Q: What does PBEsol give for tetragonal Au2BrCs3(1 1 0) surface (space group P4/mmm) (8.9 Å slab)?
A: The electron affinity is 2.11 eV.